rev-vdW-DF2 predicts that HCHO on Ni-terminated delta-Ni2Si(100) (axes b < a < c) has a shortest adsorbate-to-substrate C–Ni bond distance of 1.95 angstrom, a shortest adsorbate-to-substrate O–Si bond distance of 1.69 angstrom, a length of the C–H bond in the adsorbed state of 1.10 angstrom and a length of the C–O bond in the adsorbed state of 1.43 angstrom. ωB97M-V//ωB97X-D3(BJ) predicts that the gas-phase dissociation Hf(OEt)2⁺ → Hf(OEt) + OEt⁺ (rearranged) (remark: not checked against measurements) has a dissociation energy D_0 of 5.17 eV. r2SCAN meta-GGA predicts that an interstitial metal impurity, Ru, in hydrogenated amorphous Si with 10 at.% H (net charge +1, Fermi energy at midgap, cell average over ground-state sites) (remark: not checked against measurements; a learned potential made the glass; an electronic state is unsure; charge or spin leaves the guest in some cells; the glass settled further in some cells) has an insertion energy relative to bulk Ru of -0.24 eV and a solution energy relative to an isolated Ru atom of -6.51 eV. DFT (PBEsol) predicts that the band of the O-H stretch of weakly hydrogen-bonded OH bonded to Si (2 modes per cell) at the reacting site before the step O-H* + SiMe3Cl → O-SiMe2Cl* + CH4 on low-cristobalite SiO2(101) (single-silanol coverage: 4.9 nm⁻²) (1.6 nm² supercell) (remark: not checked against measurements) has an IIR per cell (E ⊥ surface) of 29 km/mol. HSE06 on r²SCAN geometries (VASP) gives N on Si's site at the intrinsic stacking fault on (111) in SiC in F-43m (charge +1, relative to its site in the bulk on the polar fault's lower-energy side) (remark: not checked against measurements; uncertain by about 0.01 eV from the potential step across the fault) a relative energy of the site with local hexagonal stacking 0.3 Å from the fault midplane on the cation-face side of 0.133 eV, a site energy E_site in hexagonal (ABA) stacking at a distance of 2.2 Å from the central plane of the fault in the anion-face direction of 0.282 eV and an E_site at d = 2.8 Å from the fault center (cation-face side, cubic layer) of -0.006 eV. r²SCAN-D4/SMD//B3LYP-D4 predicts that the aqueous cleavage of the Si-C bond of Si(OH)2F-CH3 (a cluster model of a low-k organosilicate) by HF2⁻ (3 further explicit waters, etchant at 1 mol/L, direct path with no adduct) (remark: this method missed its lab check; the change with temperature is unreliable) has a log₁₀(k_TST/s⁻¹) per bond (80 °C, [etchant] = 1 M) of -7.4. PBEsol on r²SCAN+rVV10 geometries gives substitutional Y on the Al site at the 180° domain wall lying in the (10-10) plane of wurtzite AlN (zigzag IDB* model, biaxial basal strain Δa/a = +4%, one defect (q = 0) in each 94 Å² of wall) (remark: not checked against measurements) a binding energy between defect and domain wall, Eb > 0 for attraction of 0.197 eV and a magnitude of ΔE between the domains on either side of the wall of 0.000 eV. ωB97X-D3(BJ) predicts that the gas-phase reaction Hf(CH3O)3Cp + SiH(NH2)3 → HfH(CH3O)3 + Si(NH2)3(cyclo[CHCHCHCHCH]) (second reactant: a molecular model of a hydride on nitride; surface modeled: silicon nitride) has a new Hf–H bond length in the first product of 1.87 angstrom, a Mayer bond order between the newly bonded Hf and H atoms in the first product of 0.95, a Hirshfeld atomic charge of hafnium in product 1 of 0.79 e, a r_Si–C (new bond in product 2) of 1.91 angstrom, a Mayer bond order between the newly bonded Si and C atoms in the second product of 0.92 and a q(Si) (Hirshfeld, second product) of 0.45 e. r²SCAN+rVV10 predicts that a Si dangling bond (backed by three Si, a centre of the Pb family) near the interface of Si2N2O on Si(001) (0.8 Å into the Si from interface 1, total charge 0, reaction: Si• + H2 → Si-H + H) (remark: one path at one site in one model; the released atom ends up bonded, not free; an end point may not be fully relaxed; the products have a lower arrangement; the same calculation in HSE06 missed its lab check) has a final-state energy relative to the isolated neutral dangling bond and gas-phase H2 of 0.54 eV. rev-vdW-DF2 gives the reaction Ru(dmbd)* → Ru(CH3C(CH2)C(CH2)CH2)* + H* on Ru(10-15) (dmbd: 2,3-dimethylbutadiene) (remark: the barrier may be too low, as DFT didn't follow the whole path) a dTS(C-H), breaking bond of 1.57 angstrom, an abs(ν_imag) at the TS, rigid slab of 913 1/cm, a net atomic Bader charges summed over the adsorbate in the transition state of -0.30 e and a ZPE(TS) − ZPE(reactant state) of -0.14 eV. detailed balance with unit sticking on r²SCAN+rVV10//rev-vdW-DF2 predicts that Si3H8 adsorbed on the Si-terminated TiSi(210) surface (b < c < a) (remark: the same calculation in rev-vdW-DF2 missed its lab check on binding energies; an adsorbate has partly split) has a log10 k_des(200 °C) in s⁻¹ of -5.8, a log10 k_des(300 °C) in s⁻¹ of -1.4 and a log10 k_des(400 °C) in s⁻¹ of 1.7. DFT (PBEsol) predicts that the W adatom on Si-terminated W5Si3-type W5Si3(110) (ideal truncation of the bulk crystal) (remark: the same calculation in r2SCAN missed its lab check on pure metals' adatoms; its lowest form is W on Si's site plus Si adatom; a lower path may exist; another, rearranged cut of this plane is lower) has an energy barrier to migration parallel to [001] of 1.49 eV, a total activation energy of diffusion (E_form + E_mig) in the [001] direction, stoichiometric crystal at 300 °C of 2.77 eV, a saddle-point energy Esp for jumps parallel to [001], measured from the unreconstructed defect of 0.79 eV, a migration barrier perpendicular to [001] of 1.51 eV, an effective diffusion barrier across [001], formation energy plus migration barrier, stoichiometric crystal at 300 °C of 2.78 eV and an energy difference ΔE (saddle point minus unreconstructed defect) for the path across [001] of 0.80 eV. HSE06 on r²SCAN geometries gives an O atom (bonded to 4 In; 2.91 Å from the defect) at an O vacancy (charge 0; the missing O was bonded to 3 In and 1 Ga; nearest metals Ga at 1.6 Å, In at 1.8 Å, In at 2.4 Å, In at 2.7 Å and In at 3.4 Å) in amorphous In-Ga-Zn-O (In:Ga:Zn = 3:1:1) (remark: such values missed their lab check; a learned potential made the glass) a C_Q(¹⁷O) of 4.05 MHz. HSE06 hybrid DFT predicts that a Si vacancy near the interface of SiO2 on the polar faces of 4H-SiC (model 4) (within the 4H-SiC layer, 3.8 Å from its C-polar (000-1) face adjoining SiO2 at interface 2, site bonded to 4 C) (remark: one site in one model; this method missed its lab check) has a Franck–Condon level for -2 → -3 above the valence band top of 4H-SiC of 3.14 eV, a Franck-Condon shift in the final state of the -2 → -3 charge transition of 0.35 eV, a Franck–Condon level for -3 → -2 above the valence band top of 4H-SiC of 2.41 eV, a Franck-Condon shift in the final state of the -3 → -2 charge transition of 0.37 eV and a configuration coordinate displacement ΔQ for the -2/-3 transition of 0.9 amu^½ Å. HSE06 ΔSCF on r²SCAN+rVV10 geometries gives a C atom (bonded to H and 2 C; one of 4 alike) of intact adsorbed benzotriazole on clean α-Al2O3(0001) (θ = 0.73 nm⁻²) (remark: its lab check passed, but had no case like this; less sure, as electrons probably drifted into a level that the hole pulls down) a C 1s BE (vs. E_vac of the adsorbate-free surface, one-point calibration to experiment) of 290.30 eV. r2SCAN meta-GGA gives a Zn atom (bonded to 4 O; 3.36 Å from the defect) at an O vacancy holding one H (charge -1; as H on metal; the missing O was bonded to 1 Ga and 2 Zn; nearest metals Ga at 1.6 Å, Zn at 2.4 Å, Zn at 2.8 Å, Zn at 3.3 Å and Ga at 3.3 Å) in underdense amorphous InGaZnO4 of density 5.53 g/cm³ (remark: such values missed their lab check; a learned potential made the glass; metals trap two of the electrons, and in HSE06 such forms are almost never as stable as charge +1) a ⁶⁷Zn quadrupole coupling constant (C_Q) of -27.3 MHz and an electric field gradient asymmetry parameter of 0.75. DFT-LDA predicts that zinc-blende-type AlN alloyed with Zn and Mo at cation fractions of 12.5% and 4.17%, respectively (stress-free, Al40Zn6Mo2N48 SQS supercell, one configuration) (remark: not checked against measurements) has a unit-cell edge length a of 4.383 angstrom. HSE06 hybrid DFT gives a N-for-S substitution in wurtzite cadmium(II) sulfide (remark: not checked against measurements) an acceptor ionization energy (0/-) of 0.59 eV and an Ec − ε(0/-) of 1.64 eV. ωB97M-V//ωB97X-D3(BJ) predicts that the gas-phase dissociative electron attachment e⁻ + AsH(tBu) → AsH + tBu⁻ (remark: not checked against measurements) has a 0 K thermochemical limit for the reaction of 2.36 eV. HSE06 hybrid DFT gives Pd4SrB in Pnma, #62 (after r2SCAN structural relaxation, unit cell with b < a < c) a ⟨vF⟩ of 6.21 ×10⁵ m/s. r²SCAN+rVV10 predicts that Hf(NEtMe)4 adsorbed on hydroxylated monoclinic ZrO2(-111), with 4.5 bridging OH per nm² (molecularly adsorbed at 0.75 per nm²) (remark: not checked against measurements; at best metastable, as a reacted form is lower in r2SCAN+rVV10; a bond of the surface opens) has an energy of adsorption, negative when adsorption is favorable of -2.14 eV. DFT (PBEsol) predicts that Pb-doped, O-deficient tetragonal Hf0.5Zr0.5O2 (P42/nmc) with Pb on 9.38% of cation sites and compensating vacancies on 4.69% of O sites (stress-free, Zr15Hf14Pb3O61 SQS supercell, one configuration) (remark: the same calculation in r2SCAN+rVV10 missed its lab check; the tetragonal cell is distorted, and is tetragonal only on average) has an average low-frequency dielectric constant at constant strain of 30.2, a lowest eigenvalue of the clamped static dielectric tensor of 26.1, a median principal value of the static relative permittivity tensor, constant strain of 31.0 and a largest principal static dielectric constant at fixed strain of 33.5. r²SCAN+rVV10 predicts that a freestanding (111)-oriented monoclinic Hf0.5Zr0.5O2 (P21/c) thin film with a thickness of 5 cation layers (alternating planes of hafnium and zirconium, subjected to a biaxial strain of +1.5%, pristine surfaces) (remark: not checked against measurements) has an effective coordination number in cation layer 1 from the surface, averaged over both faces of 5.45, an effective coordination number in cation layer 2 from the surface, averaged over both faces of 6.7 and an effective coordination number in cation layer 3 from the surface, averaged over both faces of 6.7. PBEsol on HSE06 geometries predicts that interstitial Au in m-hafnium dioxide (charge 0, spin 1/2, about C1 symmetry, nucleus: Au with 3 O at 2.17 to 2.35 Å and 4 Hf at 2.59 to 2.81 Å, part of the defect and with the most spin) (remark: transition-metal guests' couplings missed their lab check; this charge is never the stable one) has a ¹⁹⁷Au isotropic hyperfine coupling constant of 1496 MHz and a b(¹⁹⁷Au) (A∥ = A_iso + 2b) of 3.14 MHz.